| formula | case | method | remark | ¹¹⁵In isotropic hyperfine coupling constant [MHz] | ¹¹⁵In hyperfine interaction along the principal axis of weakest coupling [MHz] | A_mid(¹¹⁵In) (hyperfine principal value of intermediate magnitude) [MHz] | principal value of A(¹¹⁵In) with the largest magnitude [MHz] |
|---|---|---|---|---|---|---|---|
| InGaZnO₄ (amorphous) | In atom (neighbours O at 2.13, 2.24, 2.27, 2.28 and 2.43 Å; nearest metal Ga at 2.98 Å; 2.12 Å from the defect) with the most spin in its sphere at an O vacancy (charge +1; the missing O was bonded to 1 In, 1 Ga and 1 Zn; nearest metals Ga at 1.8 Å, In at 2.1 Å, Zn at 2.7 Å, Zn at 3.0 Å and Ga at 3.4 Å) | HSE06 on r²SCAN geometries | not checked against measurements; a learned potential made the glass; this method's Ga and In couplings were 30 to 70% too small in two measured radicals; the isotropic part lacks core polarization; this form is never the stable one in HSE06 | 2767 | 2694 | 2699 | 2908 |